compound	symmetry	system	functional	E_f [eV]
SiC	P3m1, no. 156	neutral vacant carbon site (Va_C) (site 2 of 3), supercell size: 24 atoms, chemical potential limit: C-rich	DFT (PBE)	2.87